{"formula": "CsK2Cr3Te6", "sg": "C2/m, no. 12", "xc": "vdW-DF-cx", "remark": "doubtful: it includes the strain energy of another functional's geometry", "CsCrTe2–KCrTe2 mixing energy (R-3m endmembers as reference) [meV atom⁻¹]": 8.505}